Calculated properties

r²SCAN run on RbNa4CuO2Se [P4/mmm, tetragonal] finished: frequency of the lowest Γ-point optical mode (negative values denote imaginary frequencies) = 60.90 cm⁻¹, mean electronic dielectric constant ε∞ = 3.388, n_avg (long-wavelength limit, mean over directions) = 1.841
r²SCAN run on AgCuF6 [R-3, rhombohedral], (11-20)-plane biaxial strain: +2.4%, cell clamped out of plane finished: highest spin magnetic moment among all atomic sites = 1.048 μB, direction-averaged in-plane stress σip (positive for tension) = 2.402 GPa
HSE run on TiV4AlC2 [P-6m2, hexagonal] finished: computed energy band gap = 0.00 eV
LDA (VWN) run on FeGaPb [F-43m, cubic] (remark: not the ground state) finished: total magnetic moment per atom = 0.63 Bohr magnetons per atom
optB88-vdW run on LuSe2 [C2/m] finished: computed direct gap Eg,dir = 1.378 eV
PBEsol+DMFT run on Au2MnGeS4 [I-4, tetragonal] finished: maximum long-time d-shell magnetic moment in the paramagnetic phase = 4.744 μB, largest instantaneous d-electron local moment = 4.772 μB
vdW-DF3-opt2 run on MgNaAgSnS4 [I-4, tetragonal] finished: formation enthalpy = -0.85 eV atom⁻¹
r²SCAN run on V3B4 [Immm, orthorhombic], with the lattice vectors of Ti3B4 finished: N(E) within ~0.2 eV of EF = 0.488 states/eV per atom
MACE-MPA-0 (machine-learned potential) run on Rb3CuI2 [Immm], +0.5% biaxial strain in the (001) plane finished: frequency of the lowest Γ-point optical mode (negative values denote imaginary frequencies) = 29.90 cm⁻¹
HSE run on Sr4SnTe5 [R-3m] finished: computed direct gap Eg,dir = 2.011 eV
HSE run on Al2Ga2SnSb2Te [C2, monoclinic] finished: computed energy band gap = 1.25 eV
r²SCAN run on Ba2MgCdZn2Se6 [C2/m] (remark: without LO-TO splitting) finished: maximum zone-center phonon frequency (no LO-TO splitting) = 244 cm⁻¹
PBEsol+SOC run on Li2Po [Fm-3m, cubic] finished: atomic volume = 24.8 Å3/atom
AM05 run on InAl3As2Sb2 [R3m, rhombohedral] finished: B0 = 56 GPa
vdW-DF2 run on TiPtPd [P4/nmm, tetragonal] finished: atomic volume = 17.1 Å3/atom
r²SCAN run on In2Al2PAs3 [R3m, rhombohedral], under +2.25% shear between [1-100] and [11-20] (remark: without LO-TO splitting) finished: maximum zone-center phonon frequency (no LO-TO splitting) = 373 cm⁻¹
HSE run on B2 CoGa, (111)-plane biaxial strain: +3% (remark: without LO-TO splitting) finished: maximum zone-center phonon frequency (no LO-TO splitting) = 260 cm⁻¹
GGA-PBEsol run on BaPdZn2 [R-3m], +3.6% biaxial strain in the (0001) plane, other dimensions held (remark: without LO-TO splitting) finished: maximum zone-center phonon frequency (no LO-TO splitting) = 143 cm⁻¹
PET-OMAD-S (machine-learned potential) run on PdBaAs [P-6m2], on the lattice of LiBaAs finished: elastic constant C44 = 22.76 GPa, VRH Poisson's ratio = 0.301, longitudinal wave speed cL in a polycrystal = 3.374 km s⁻¹, transverse wave speed cT in a polycrystalline solid = 1.801 km s⁻¹, θD from elastic constants = 201.4 K
r²SCAN run on AgCu2Pt [I-4m2] finished: ρ0λ along c = 9.716 10⁻¹⁶ Ω m²
MACE-MPA-0 (machine-learned potential) run on Rb2AgInBr4 [P2/m] finished: formation enthalpy = -1.22 eV atom⁻¹
DFT-LDA run on Ta2Si [I4/mcm, tetragonal], +1.2% uniaxial deformation along [100] finished: N(E) within ~0.2 eV of EF = 0.571 states/eV per atom
HSE run on Ba2LaTaO6 [C2/m], at 2.5 GPa finished: frequency of the lowest Γ-point optical mode (negative values denote imaginary frequencies) = 66.35 cm⁻¹
GGA-PBEsol run on K3Na6AsP2 [Immm, orthorhombic] finished: formation enthalpy = -0.31 eV atom⁻¹
r2SCAN+D3(BJ)-ATM run on NaLiSrBr4 [Cm] finished: static dielectric constant = 6.6
DFT-LDA run on CaAl2Te2Se2 [Pnc2] finished: CBM effective mass = 0.42 m₀
GGA-PBEsol run on ScCuSi [P-62m, hexagonal], with the lattice vectors of ScRuSi finished: N(E) within ~0.2 eV of EF = 0.644 states/eV per atom
DFT-LDA run on SrSn3S4 [R-3m, rhombohedral] finished: atomic volume = 24.4 Å3/atom
SCAN run on ZrFeRhGa [F-43m, cubic] finished: computed direct gap Eg,dir = 0.335 eV
MS0 run on zinc-blende CuBr finished: computed direct gap Eg,dir = 0.840 eV; vs lab value: band gap 2.94 eV (cubic, 293 K)
GGA-PBEsol run on Ti3Pd [I4/mmm] (remark: doubtful: the average over energy may be far from the value at the Fermi level itself, and can even change the other way) finished: N(E) within ~0.2 eV of EF = 1.562 states/eV per atom
DFT-LDA run on Cs2Mg2PBi [P4mm, tetragonal] finished: computed direct gap Eg,dir = 0.814 eV